At the LDA level, InGaS2 (P2_1/m, no. 11) (+0.8% biaxial strain in the (010) plane) shows a lowest optical phonon at the zone centre (negative if imaginary) of 35.07 cm⁻¹.

According to GAM, CdAlPSe (R3m, no. 160) has a lowest optical phonon at the zone centre (negative if imaginary) of 68.21 cm⁻¹.